Computed values

r²SCAN predicts that CaCuSeF (space group P4/nmm) has a mean phonon frequency (Ca) of 190 cm-1, a mean phonon frequency (Cu) of 94 cm-1, a mean phonon frequency (Se) of 143 cm-1 and a mean phonon frequency (F) of 270 cm-1.